First-principles data

| Compound | Space group | Functional | Result |
|---|---|---|---|
| Ba₂YWO₆ | R-3m | r²SCAN+U | effective mass of electrons in the (001) plane 0.98 m₀; electron effective mass along c 0.90 m₀ |
| Na5FeF8 | Cmmm | r²SCAN+U | μ_Fe 4.08 Bohr magnetons |
| Sc₄IrAl₁₂ | Im-3m | DFT (r2SCAN) | real part ε1 of the complex permittivity for 633 nm light 1.8; imaginary permittivity ε″ at 633 nm 27 |
| NaSrAsO₄ | Pnma | DFT (r2SCAN) | heat of formation -2.28 eV atom⁻¹ |